DFT results

crystal & symmetry & case & method & remark & result \\
\hline
SF6 adsorbed on bare GaN(10-10) & - & coverage 1.01 per nm², reacted: split into SF3 (on N), F (on N) and 2 × F (on Ga), 3 S-F bonds opened & r2SCAN+rVV10 & not checked against measurements; other products may be lower & reactive adsorption energy from the gas (negative if exothermic) -2.50 eV \\
Ir(111), with a quarter layer of O in fcc hollows (2×2) & - & C atom (in C14H17Ru; bonded to 3 C and Ru; one of 2 alike) of the adsorbed product of the step Ru(EtCp)2 → C14H17Ru* + H* (Ru(EtCp)2 dissociates at a C-H bond of an ethyl's CH3), coverage 0.98 per nm² & r2SCAN+rVV10 & the product may have lower forms & shortest bond length C-C 1.43 Å; longest bond length C-C 1.50 Å; bond length C-Ru 2.22 Å; height above the adsorbate-free surface's top heavy atom 3.0 Å \\
Ni & Fm-3m & F bound to a monovacancy, 1 bar F2 atmosphere, ferromagnetic host with equilibrium vacancy content, ignoring any compound formation & PBEsol on rescaled RPBE geometries & not checked against measurements & log10 of the solubility in F atoms per host atom (100 °C) -11.6; log10 of the solubility in F atoms per host atom (400 °C) -7.5; log10 of the solubility in F atoms per host atom (800 °C) -5.5 \\
atomic H adsorbed on GaAs(100)-(2×2), ending in As dimers with one H each & - & adsorbate loading of 0.78 per nm² & ωB97M-V//r2SCAN+rVV10 & not checked against measurements; at best metastable, as a reacted form is lower in r2SCAN+rVV10; a bond of the surface opens & adsorption energy (negative if bound) -1.65 eV; adsorption energy (against half a free H2 molecule) 0.70 eV \\